bulk GaP (F-43m) in which Cd substitutes for 6.25% of the Ga (N_Cd = 1.5×10²¹ cm⁻³), periodically doped with neutral impurities, r2SCAN cell parameters from before doping, excluding SOC by r²SCAN (remark: the same calculation in HSE06 missed its lab check) => hole effective mass from the plasma frequency 0.510 m_0, bare plasma energy 2.04 eV
bulk GaAs (F-43m) in which 3.12% of the gallium sites are occupied by calcium (impurity density 6.9×10²⁰ cm⁻³), periodically doped with neutral impurities, r2SCAN cell parameters from before doping, excluding SOC by TASK on r2SCAN geometries (remark: the same calculation in HSE06 missed its lab check; the mass is rough, as the band is strongly mixed) => hole effective mass from the plasma frequency 0.551 m_0, bare plasma energy 1.31 eV
bulk AlAs (F-43m) in which Be substitutes for 6.25% of the Al (N_Be = 1.4×10²¹ cm⁻³), periodically doped with neutral impurities, r2SCAN cell parameters from before doping, excluding SOC by HSE06 on r2SCAN geometries (remark: this method missed its lab check) => hole effective mass from the plasma frequency 0.545 m_0, bare plasma energy 1.86 eV
InAlP2 (P-4m2) with Be on 6.25% of the In sites (6.8×10²⁰ cm⁻³), ordered alloy, periodic array of neutral dopants, at the undoped r2SCAN lattice, no spin-orbit coupling by r²SCAN (remark: the same calculation in HSE06 missed its lab check) => hole effective mass from the plasma frequency 0.668 m_0, bare plasma energy 1.19 eV